Calculated properties

* fluorite calcium fluoride, Si at the F position (Si$_{F}$): HSE (remark: a charge may not be stable; the host's gap may be too narrow) ε(+/0) − E$_v$ 6.87 eV, E$_c$ − ε(+/0) 2.58 eV, ε(0/-) − E$_v$ 6.89 eV, E$_c$ − ε(0/-) 2.55 eV
* substitutional F on the Se site in freestanding 2H-MoSe$_2$ monolayer: HSE (remark: such values missed their lab check) ε(+/0) − E$_v$ 0.89 eV, E$_c$ − ε(+/0) 1.09 eV, (+1/0) transition level referenced to vacuum -4.83 eV
* 4H-SiC in P63mc, Pb on C's site, on the 2b site with 4 Si neighbours at a mean 1.88 Å: DD-RSH-CAM (remark: spin-orbit coupling matters here, and is left out) ε(3+/2+) − E$_v$ 0.42 eV, E$_c$ − ε(3+/2+) 2.92 eV, ε(2+/+) − E$_v$ 0.78 eV, E$_c$ − ε(2+/+) 2.55 eV, ε(+/0) − E$_v$ 1.25 eV, E$_c$ − ε(+/0) 2.09 eV
* Nb on Zr's site in free-standing monolayer 1T-ZrS2: r2SCAN+rVV10+SOC (remark: such values missed their lab check) ε(+/0) − E$_v$ 0.92 eV, E$_c$ − ε(+/0) 0.57 eV, (+1/0) transition level referenced to vacuum -5.84 eV, ε(0/-) − E$_v$ 1.41 eV, E$_c$ − ε(0/-) 0.09 eV, (0/-1) transition level referenced to vacuum -5.35 eV
* cobalt atom replacing platinum in a free-standing 1T-PtSe$_2$ monolayer: rev-vdW-DF2 (remark: its spin or shape changed in this method; such values missed their lab check) ε(0/-) − E$_v$ 0.53 eV, E$_c$ − ε(0/-) 0.77 eV, (0/-1) transition level referenced to vacuum -5.33 eV
* zinc-blende AlP in F-43m, Sb on Al's site: DD-RSH-CAM ε(2+/+) − E$_v$ 1.41 eV, E$_c$ − ε(2+/+) 1.08 eV, ε(+/0) − E$_v$ 1.81 eV, E$_c$ − ε(+/0) 0.68 eV
* zinc-blende cadmium sulfide, Na interstitial (Na$_{i}$): r2SCAN with HSE06 band edges + a hydrogenic model with r2SCAN's band mass (remark: a lower state may be missing) ε(+/0) − E$_v$ 2.08 eV, E$_c$ − ε(+/0) 0.03 eV; vs expt.: CdS (P63mc): defect level below the conduction band 31.5 meV (for Na, donor, interstitial), defect level below the conduction band 31.5 meV (for Na, interstitial donor)
* carbon atom replacing selenium in a free-standing 1T-ZrSe$_2$ monolayer: rev-vdW-DF2 (remark: depends on the cell's size; a carrier spreads over the cell; such values missed their lab check) ε(2+/0) − E$_v$ -0.43 eV, E$_c$ − ε(2+/0) 0.89 eV, (+2/0) transition level referenced to vacuum -6.19 eV, ε(0/2-) − E$_v$ 0.28 eV, E$_c$ − ε(0/2-) 0.17 eV, (0/-2) transition level referenced to vacuum -5.48 eV